{"compound": "RuAl", "space_group": "Pm-3m", "system": "adsorbed atomic C on the (110) surface, unreconstructed, with the step along [1-11], on the vicinal (5 4 -1) surface with terraces 10.9 Å wide, one C per 10.3 Å of step", "method": "PBEsol", "remark": "the same calculation in r2SCAN+rVV10 missed its lab check", "binding energy to the step (from its best terrace site to its best step site, positive if it gathers at steps) [eV]": 0.63, "change in the step energy per length (on moving the C from the terrace to the step) [meV/Å]": -61, "log10 of the ratio of its best step site's occupancy to its best terrace site's (dilute Boltzmann estimate at 25 °C)": 10.7, "log10 of the ratio of its best step site's occupancy to its best terrace site's (dilute Boltzmann estimate at 200 °C)": 6.7, "log10 of the ratio of its best step site's occupancy to its best terrace site's (dilute Boltzmann estimate at 400 °C)": 4.7}